ZnInAlS4 (#82) / r2SCAN / shear modulus G: 24.8 GPa / Young's modulus E: 62.7 GPa / Poisson ratio (ν): 0.27 / theoretical density: 3.50 g/cc / bulk modulus B: 44.8 GPa / A_U: 1.2
Ni8Ru (#139) / r2SCAN / shear modulus G: 107 GPa / Young's modulus E: 276 GPa / Poisson ratio (ν): 0.29 / theoretical density: 9.58 g/cc / bulk modulus B: 221 GPa / A_U: 0.84
Ba6SrMg5 (#71) / r2SCAN / shear modulus G: 8.3 GPa / Young's modulus E: 21.1 GPa / Poisson ratio (ν): 0.26 / theoretical density: 3.21 g/cc / bulk modulus B: 14.8 GPa / A_U: 2.9
Nb10Si6B (#162) / r2SCAN / shear modulus G: 131 GPa / Young's modulus E: 325 GPa / Poisson ratio (ν): 0.24 / theoretical density: 7.01 g/cc / bulk modulus B: 208 GPa / A_U: 0.12